DFT results

compound	system	functional	nearest-neighbour distance dNN of Ni (neighbour: P), charge 0 [Å]	Ni dopant offset from the lattice site at q = 0 [Å]	nearest-neighbour distance dNN of Ni (neighbour: P), charge -1 [Å]	Ni dopant offset from the lattice site at q = -1 [Å]	nearest-neighbour distance dNN of Ni (neighbour: P), charge -2 [Å]	Ni dopant offset from the lattice site at q = -2 [Å]
zinc-blende GaP	Ni replacing Ga (Ni_Ga)	hybrid DFT (HSE06)	2.28	0.08	2.29	0.11	2.25	0.05